Calculated properties

Task: estimate the hybrid DFT (HSE06) result for an O vacancy near the interface of amorphous HfO2 on amorphous InGaZn4O7 (5.5 Å into the amorphous InGaZn4O7 from interface 1, at a site bonded to 1 In + 3 Zn) (remark: one site in one model; a metastable level; the glass itself may hold the carrier; not converged with the cell's size; this method missed its lab check; includes rebonding).
Answer: unrelaxed trap level (+1 → 0, initial-state geometry) above the valence band top of amorphous InGaZn4O7 3.13 eV, relaxation energy after the vertical transition from charge +1 to 0 0.99 eV, unrelaxed trap level (0 → +1, initial-state geometry) above the valence band top of amorphous InGaZn4O7 0.63 eV, relaxation energy after the vertical transition from charge 0 to +1 1.51 eV and mass-weighted displacement ΔQ between charge states +1 and 0 18.6 amu^½ Å

Task: estimate the harmonic transition-state theory on optB88-vdW//rev-vdW-DF2 result for the elementary step CH3C* + * → CH2C* + H* on Rh(211) (remark: the same calculation in rev-vdW-DF2 missed its lab check on barriers).
Answer: decadic logarithm of the forward rate coefficient in s⁻¹ at 200 °C 5.6, decadic logarithm of the forward rate coefficient in s⁻¹ at 300 °C 6.8, decadic logarithm of the forward rate coefficient in s⁻¹ at 400 °C 7.7 and log10 of the reverse rate constant in s⁻¹ at 300 °C, per site at unit coverages 6.2

Q: What does harmonic transition-state theory on rev-vdW-DF2 give for the elementary step Hf(NH2)I4* → Hf(NH)I4* + H* at the Hf/N-terminated (100) surface of HfN (remark: this method missed its lab check on barriers; the program warned about an electronic state)?
A: The decadic logarithm of the forward rate coefficient in s⁻¹ at 200 °C is 0.5, the decadic logarithm of the forward rate coefficient in s⁻¹ at 300 °C is 2.7, the decadic logarithm of the forward rate coefficient in s⁻¹ at 400 °C is 4.2 and the log10 of the reverse rate constant in s⁻¹ at 300 °C, per site at unit coverages is -1.1.

Task: estimate the transition-state theory on rev-vdW-DF2//r2SCAN+rVV10 result for the reaction C2H5O* + H* → EtOH at a full inhibitor layer of ethanol (bound by EtOH + OH* → C2H5O* + H2O; 5.9 per nm²) on amorphous HfO2 with 6.7 OH/nm² (1.19 nm² cell) (remark: r2SCAN+rVV10 missed its lab check on layers' densities and losses; one patch of a glass that a learned potential made).
Answer: forward activation energy from the Arrhenius equation at 250 °C 0.41 eV, log10 k_fwd (k_fwd in s⁻¹) at 250 °C 9.8, log10(k_rev/s⁻¹) at 250 °C 10.7, Arrhenius activation energy for desorption of the gaseous product at 250 °C 0.61 eV and base-10 logarithm of the product desorption rate constant in s⁻¹ at 250 °C 11.4

Task: estimate the RPBE on r2SCAN geometries result for vacancy-mediated Mo self-diffusion in MoP in P-6m2, no. 187 (self-diffusion) (remark: not checked against measurements; a structure wasn't relaxed in its final electronic state; a saddle isn't fully relaxed; activation energies built on it missed their lab check).
Answer: activation energy for migration within the (001) plane 3.83 eV and upper limit on the migration energy for diffusion in all three dimensions 5.16 eV

Q: What does DFT-PBEsol give for a cluster of 4 Mo atoms on a MoS2 monolayer (unreacted with the surface) (remark: the same calculation in r2SCAN+rVV10 missed its lab check; rests on an intact structure that is metastable against reacting with the surface; the flat form isn't level)?
A: The energy of the heaped or upright form less the flat-lying form is -0.76 eV.

Task: estimate the rev-vdW-DF2 result for an adatom of Cl on free-standing monolayer 1T-ZrSe2 (remark: such values missed their lab check).
Answer: (+/-) transition level above the valence band -0.05 eV, (+/-) transition level below the conduction band 0.50 eV and charge-state transition energy E(+1/-1) on the absolute vacuum scale -5.81 eV

Task: estimate the hybrid DFT (HSE06) result for a native Ge interstitial in diamond-cubic Ge in Fd-3m, no. 227 (at the measured lattice, charge +1, spin 1/2, about Cs symmetry, nucleus: Ge with 4 Ge at 2.41 to 2.44 Å, 7.33 Å from the atom with the most spin) (remark: this charge is never the stable one; the isotropic part lacks core polarization).
Answer: principal HFCC A(⁷³Ge), smallest in magnitude -7.48 MHz, ⁷³Ge hyperfine principal value A2 (ordered by magnitude) -7.78 MHz and ⁷³Ge principal hyperfine coupling constant (largest in magnitude) -12.2 MHz